Computed values

| formula | symmetry | system | method | combined contribution of all boron atoms to the net spin magnetisation [electrons] | combined contribution of all carbon atoms to the net spin magnetisation [electrons] | combined contribution of all nitrogen atoms to the net spin magnetisation [electrons] |
|---|---|---|---|---|---|---|
| boron nitride | F-43m | carbon-on-boron substitution paired with a boron vacancy, charge +1, spin 3/2, about Cs symmetry | DD-PBE0 on HSE06 geometries | -0.04 | -0.01 | 3.04 |